Simulation summary

- Mn$_{3}$Ga$_{4}$ [R-3m], (0001) face, 6.5-Å-thick slab: HISS (remark: doubtful) E$_{vac}$ − E$_{F}$ 4.90 eV